Simulation summary

DD-PBE0 on HSE06 geometries run on wurtzite GaN (P63mc), Mn on Ga's site next to Sc on Ga's site, charge 0, spin 2, about Cs symmetry, nucleus: Ga with 4 N at 1.94 to 1.96 Å, 3.12 Å from the atom with the most spin, mean of 2 alike (remark: the isotropic part lacks core polarization) finished: isotropic hyperfine parameter a(⁶⁹Ga) = 10.5 MHz, Ga-69 dipolar hyperfine constant A_dip (A∥ = A_iso + 2A_dip) = 0.74 MHz